Calculated properties

free-standing ZrO2 slab (parent phase: monoclinic P21/c, orientation: (010), cation layers: 6), with 1 × (2 N in place of 3 O) per side per cell, in-plane cell area 27 Å²
functional: r²SCAN+rVV10
remark: not checked against measurements
avg. bond length of surface N (CN = 4): 2.24 angstrom
average net atomic charge (Bader) of surface nitrogen with 4 cation neighbors: -1.74 e
avg. bond length of surface O (CN = 2): 1.97 angstrom
average net atomic charge (Bader) of surface oxygen with 2 cation neighbors: -1.25 e

free-standing Hf0.5Zr0.5O2 slab (parent phase: monoclinic P21/c, orientation: (110), cation layers: 8), ordering: alternating Hf/Zr planes, surface substitution: O → NH, 3 per face per cell, cell area: 38 Å²
functional: r²SCAN+rVV10
remark: not checked against measurements
mean bond length of N bound to 4 cations (inside the film): 2.13 Å
mean Bader charge of N bound to 4 cations (inside the film): -1.66 e